At the r2SCAN-D4//ωB97X-D3(BJ) level, gaseous BBr3(SMe2) (name: tribromo(dimethyl sulfide)boron) (remark: not checked against measurements; DFT may falsely share the charge between the ion's pieces) shows an AIE (cation is a loosely bound fragment complex) of 8.63 eV.
According to r2SCAN-D4//ωB97X-D3(BJ), gaseous Al(NEt2) (name: (diethylamido)aluminium) (remark: not checked against measurements) has an adiabatic ionization energy (AIE) of 7.34 eV.
According to ωB97M-V//ωB97X-D3(BJ), gaseous C6H5ClN (SMILES [NH]c1ccc(Cl)cc1) (remark: not checked against measurements) has an adiabatic ionization energy (AIE) of 7.86 eV.
According to ωB97M-V//ωB97X-D3(BJ), gaseous SiBr2I2 (name: dibromodiiodosilane) (remark: not checked against measurements) has an adiabatic ionization energy (rearranged cation) of 9.34 eV, a vertical electron affinity of 0.50 eV, an EA_ad of 1.64 eV and a VDE (anion) of 2.79 eV.
According to ωB97M-V//ωB97X-D3(BJ), gaseous RuI4 (name: ruthenium tetraiodide) (remark: not checked against measurements) has an adiabatic ionization energy (AIE) of 8.59 eV.
At the PBE0-D3(BJ)//ωB97X-D3(BJ) level, gaseous Ga(NMe2) (name: (dimethylamido)gallium) (remark: not checked against measurements) shows an adiabatic ionization energy (AIE) of 7.29 eV.
According to PBE0-D3(BJ)//ωB97X-D3(BJ), gaseous GaFBr2 (name: dibromofluorogallium) (remark: not checked against measurements) has an adiabatic ionization energy (AIE) of 10.68 eV, a vertical electron affinity of 0.76 eV, an EA_ad of 1.99 eV and a VDE (anion) of 3.19 eV.
At the B2GP-PLYP-D3(BJ)//ωB97X-D3(BJ) level, gaseous BF2(NH3) (name: amminedifluoroboron) (remark: not checked against measurements; a structure keeps a stray imaginary mode) shows an adiabatic ionization energy (AIE) of 5.32 eV.
According to B2GP-PLYP-D3(BJ)//ωB97X-D3(BJ), gaseous PF5 (name: phosphorus pentafluoride) (remark: not checked against measurements) has an AIE (cation is a loosely bound fragment complex) of 12.95 eV, an EA_ad of 0.95 eV and a VDE (anion) of 3.21 eV.
At the PBE0-D3(BJ)//ωB97X-D3(BJ) level, gaseous BBr2 (name: boron dibromide) shows an adiabatic ionization energy (AIE) of 7.21 eV.
At the r2SCAN-D4//ωB97X-D3(BJ) level, gaseous MoCl5(NHMe) (name: pentachloro(methylamido)molybdenum) (remark: not checked against measurements; the ion is at best metastable) shows an adiabatic ionization energy (AIE) of 8.72 eV.
According to PBE0-D3(BJ)//ωB97X-D3(BJ), gaseous GaCl(NH2)2 (name: diamidochlorogallium) (remark: not checked against measurements) has an adiabatic ionization energy (AIE) of 9.16 eV, an EA_ad of 0.45 eV and a VDE (anion) of 1.80 eV.
At the ωB97M-V//ωB97X-D3(BJ) level, gaseous TaCl4(PH3) (name: tetrachloro(phosphine)tantalum) (remark: not checked against measurements) shows an adiabatic ionization energy (AIE) of 6.95 eV.
At the PBE0-D3(BJ)//ωB97X-D3(BJ) level, gaseous AsEt (name: ethylarsenic) shows an adiabatic ionization energy (AIE) of 8.44 eV.
At the CCSD(T)//ωB97X-D3(BJ) level, gaseous B(NHMe)3 (name: tris(methylamino)borane) (remark: not checked against measurements) shows an adiabatic ionization energy (AIE) of 8.10 eV.
According to r2SCAN-D4//ωB97X-D3(BJ), gaseous Al(tBu)Cl2 (name: (tert-butyl)dichloroaluminium) has an adiabatic ionization energy (AIE) of 8.35 eV.